Computed values

Calculations on ZrMoGa3 (space group C2/c, monoclinic) with DFT (PBEsol) yield a net moment of 0.0 μB/atom.
Calculations on Mn2Sc2Se5 (space group P2/c, monoclinic) with r2SCAN+rVV10 yield a net moment of 0.0 μB/atom.